{"compound": "Ga-doped wurtzite AlN with Ga on 83.3% of cation sites", "system": "σ = 0, monodomain, single SQS configuration, Ga₄₀Al₈N₄₈", "method": "r2SCAN+rVV10", "remark": "this method missed its lab check", "piezoelectric constant d33 [pm/V]": 2.9, "piezoelectric constant d31 [pm/V]": -1.5, "piezoelectric constant d15 [pm/V]": -3.2, "piezoelectric constant d33,f of a clamped film (along c) [pm/V]": 2.15}
{"compound": "gaseous Me2SO2", "system": "name: dimethyl sulfone", "method": "binary-encounter-Bethe (BEB) theory on Hartree-Fock orbitals with an ωB97M-V threshold", "remark": "not checked against measurements", "electron-impact ionization rate coefficient (Maxwellian electrons, kT = 2 eV) [m³/s]": 8.8e-17, "electron-impact ionization rate coefficient (Maxwellian electrons, kT = 3 eV) [m³/s]": 9.7e-16, "electron-impact ionization rate coefficient (Maxwellian electrons, kT = 5 eV) [m³/s]": 8.3e-15, "electron-impact ionization rate coefficient (Maxwellian electrons, kT = 10 eV) [m³/s]": 5.5e-14}
{"compound": "gas-phase abstraction Pt(CH3)2(cod) + CH3 → Pt(CH2)(CH3)(cod) + CH4", "system": "cod: 1,5-cyclooctadiene", "method": "ωB97M-V//ωB97X-D3(BJ)", "remark": "this method missed its lab check on activation energies", "activation enthalpy at 298 K (from separated reactants, doublet path) [kJ/mol]": 43.2}
{"compound": "gaseous TiBr", "system": "name: titanium monobromide", "method": "binary-encounter-Bethe (BEB) theory on Hartree-Fock orbitals with an ωB97M-V threshold", "remark": "not checked against measurements; Hartree-Fock's electronic state may differ from DFT's", "total electron-impact ionization cross section at 8 eV [Å²]": 0.302, "total electron-impact ionization cross section at 10 eV [Å²]": 0.839, "total electron-impact ionization cross section at 12 eV [Å²]": 1.76, "total electron-impact ionization cross section at 15 eV [Å²]": 3.47, "total electron-impact ionization cross section at 20 eV [Å²]": 5.54, "total electron-impact ionization cross section at 30 eV [Å²]": 7.59}
{"compound": "gaseous ZrCl2(NMe2)2", "system": "name: dichlorobis(dimethylamido)zirconium", "method": "ωB97M-V//ωB97X-D3(BJ)", "N 2p share of the orbital emptied by vertical ionization [%]": 64, "H 1s share of the orbital emptied by vertical ionization [%]": 16, "Zr 4d share of the orbital emptied by vertical ionization [%]": 9, "Cl 3p share of the orbital emptied by vertical ionization [%]": 6, "root-mean-square radius of the orbital emptied by vertical ionization [Å]": 1.7}
{"compound": "α-Si₃N₄", "system": "O at an interstitial site (Oᵢ)", "method": "r²SCAN", "Bader charge of the O atom (defect charge +1) [e]": -0.39, "Bader charge of the O atom (defect charge 0) [e]": -0.73, "Bader charge of the O atom (defect charge -2) [e]": -1.65}
{"compound": "monoclinic InGaZnO₄", "space_group": "P2/m", "system": "Si-F pair (Si_Ga–Fᵢ), Ga and Zn ordered in rows, charge +1, spin 1/2, about C1 symmetry, nucleus: Zn with 5 O at 1.95 to 2.17 Å, 2.0 Å from the atom with the most spin", "method": "DD-PBE0 on HSE06 geometries", "remark": "a lower, rearranged state exists; the isotropic part lacks core polarization", "isotropic ⁶⁷Zn hyperfine coupling a [MHz]": -23.7, "axial ⁶⁷Zn hyperfine coupling b (A∥ = a + 2b) [MHz]": 0.88}
{"compound": "cubic Mo₃Al", "space_group": "Pm-3n", "system": "freestanding 0.75-nm-thick (111)-oriented thin film, 11 atomic layers, symmetric Al termination", "method": "PBEsol on rescaled r2SCAN geometries", "remark": "not checked against measurements", "excess energy over the bulk crystal (0 K, surplus atoms referred to Al metal) [eV/atom]": 0.768, "excess energy per nominal surface area (0 K, surplus atoms referred to Al metal) [J/m²]": 3.08}
{"compound": "an isolated pair of neutral I and Xe atoms", "system": "lowest electronic state found", "method": "scalar-relativistic r2SCAN", "energy of the next electron configuration found above the lowest (1.2 Å apart) [eV]": 0.67, "energy of the next electron configuration found above the lowest (1.3 Å apart) [eV]": 0.48, "energy of the next electron configuration found above the lowest (1.4 Å apart) [eV]": 0.14, "energy of the next electron configuration found above the lowest (1.5 Å apart) [eV]": 0.24, "energy of the next electron configuration found above the lowest (1.6 Å apart) [eV]": 0.57, "energy of the next electron configuration found above the lowest (3 Å apart) [eV]": 0.99}
{"compound": "gaseous ScCl2(SH)", "system": "name: dichloro(sulfanyl)scandium", "method": "ωB97M-V//ωB97X-D3(BJ)", "change in the cation's energy on relaxing from the neutral's geometry [eV]": -0.63, "change in the anion's energy on relaxing from the neutral's geometry [eV]": -0.27}
{"compound": "amorphous 1:3:2 indium-gallium-zinc oxide", "system": "In atom (bonded to 5 O; 2.78 Å from the defect) at interstitial H (charge -1; as a hydroxyl; nearest metals Zn at 2.2 Å, Ga at 2.5 Å, Ga at 2.7 Å, In at 2.8 Å and Ga at 3.0 Å)", "method": "r²SCAN", "remark": "not checked against measurements; a learned potential made the glass; it may ionize in a larger cell; metals trap two of the electrons, and in HSE06 such forms are almost never as stable as charge +1; includes a lasting rearrangement of the glass; without the cell's charged background, about 0.2 eV higher per unit of positive charge; with the core hole its sign may differ", "initial-state In 1s binding-energy shift (relative to its element's mean in the defect-free film) [eV]": -0.11, "initial-state In 1s binding-energy shift (relative to the same atom without the defect) [eV]": 0.33}
{"compound": "polar orthorhombic (Pca21) HfO₂", "system": "(101) film, ε_biax = -3%, homogeneous ferroelectric switching, layer-swapping path (polar to spacer, spacer to polar)", "method": "HSE06 on r2SCAN+rVV10 geometries", "computed band gap (at the transition state) [eV]": 6.3}
{"compound": "a Ga dangling bond (backed by two As and one O) near the interface of Al2O3 on Ga-terminated GaAs(001)", "system": "0.5 Å into the GaAs from interface 2, the lower cation-terminated (001) face of GaAs against Al2O3, total charge 0, reaction: Ga• + H2O → Ga-OH + H", "method": "RPBE", "remark": "one path at one site in one model; the released atom ends up bonded, not free; not checked against measurements", "energy of the transition state relative to the neutral dangling bond alone and H2O in the gas [eV]": 1.26}
{"compound": "ZnO in the wurtzite structure", "system": "(0001) thin film under +1% epitaxial strain, equal biaxial, single domain", "method": "r2SCAN+rVV10", "clamped-ion piezoelectric constant e33 [C/m²]": -0.66, "internal-strain part of the piezoelectric constant e33 [C/m²]": 2.12, "clamped-ion elastic constant C33 [GPa]": 297}
{"compound": "F adatom on clean Ni(111)", "system": "surface concentration 1.20E14 cm-2", "method": "RPBE", "shortest bond from adsorbate F to surface Ni [Å]": 2.08}
{"compound": "interstitial O₂ molecule in amorphous In-Ga-Zn oxide (In:Ga:Zn = 1:2:1)", "system": "adjacent to a void, where the charge 0 state is a triplet O₂ molecule with one O bound to Zn (2.46 Å) and one bound to no metal", "method": "HSE06 (relaxed in HSE06)", "remark": "a learned potential made the glass; not checked against measurements, and a related check on crystals missed; one site in one model", "transition level below conduction band (0/-2) [eV]": 0.61, "transition level below conduction band (0/-1) [eV]": 0.59, "transition level below conduction band (-1/-2) [eV]": 0.63}
{"compound": "AlH₃/RuAl(100) (Al-terminated)", "method": "rev-vdW-DF2", "shortest bond from adsorbate Al to surface Al [Å]": 2.59, "shortest bond from adsorbate Al to surface Ru [Å]": 2.62, "shortest bond from adsorbate H to surface Al [Å]": 1.78, "longest Al-H bond length within the adsorbate [Å]": 1.74}
{"compound": "SmAlO₃ perovskite", "system": "space group Pnma, unstressed, pseudo-cubic axes ordered a ≤ b ≤ c, fixed-strain monodomain response at 0 K", "method": "r2SCAN+rVV10 with PBEsol's Born charges and ε∞", "static permittivity along a": 18.4, "static permittivity along b": 20.3, "static permittivity along c": 20.3}
{"compound": "α-cristobalite SiO2(101) with 4.9 single silanols per nm²", "system": "reaction O-SiCl3* + NH3 → O-SiCl2(NH2)* + HCl (co-reactant's ligand exchange; following O-H* + SiCl4 → O-SiCl3* + HCl; the grafted Si is bonded to one O of the surface), 1.63 nm² cell", "method": "transition-state theory on r2SCAN+rVV10", "remark": "this method missed its lab check on barriers; the products lie above the transition state", "log10 of the rate constant of crossing the barrier in s⁻¹ (from the adsorbed state, 300 °C)": 8.0, "log10 of the rate constant of crossing the barrier in s⁻¹ (from the adsorbed state, 400 °C)": 8.8}
{"compound": "loss of Cl⁻ from gaseous MnOCl₂⁻ to give MnOCl", "method": "ωB97M-V//ωB97X-D3(BJ)", "remark": "not checked against measurements; spin-contaminated", "dissociation energy at 0 K [eV]": 2.76}
{"compound": "4H-SiC", "system": "Nb replacing Si (NbSi), Si_k site, net magnetic moment 1 μB when the charge is 0 and 2 μB when it is -1", "method": "HSE06", "transition level above valence band (0/-1) [eV]": 2.82, "transition level below conduction band (0/-1) [eV]": 0.32}
{"compound": "free-standing h-BN monolayer with one B vacancy and one Ag adatom, at 2% biaxial tensile strain", "system": "where the atom settles on the sheet", "method": "r2SCAN+rVV10", "Bader charge of Ag [e]": 0.79, "Hirshfeld moment of Ag [μB]": 0.47, "net spin moment [μB]": 2, "shortest Ag-N distance [Å]": 2.08}
{"compound": "the reaction HI* → H* + I* on Si-terminated Mo3Si(110)", "method": "rev-vdW-DF2", "remark": "not checked against measurements", "reaction energy (each species adsorbed separately) [eV]": -0.98}
{"compound": "V_O defect in the interface region of Si₄O₅N₂ on Si(001)", "system": "z = 0.3 Å into a-Si₄O₅N₂ (z = 0 at interface 1), bonding neighbors: 2 Si", "method": "HSE06", "remark": "one site in one model", "net spin moment (charge state 0) [μB]": 0.00, "shortest distance across the vacancy, Si-Si (charge state 0) [Å]": 2.52}